Formula	Case	Theory	Bond length from Cr to the sulfuryl O of the ligand [Å]	r(Cr-OH) [Å]	Shortest Cr–O(aqua) bond length [Å]	Longest Cr–O(aqua) distance [Å]
[Cr(SO4)(OH)(H2O)4] in water	octahedral, quartet, ligand bound by 1 sulfuryl O; ligand, in any protonation state: sulfate	B3LYP-D4/C-PCM with no outer waters	1.960	1.868	2.030	2.076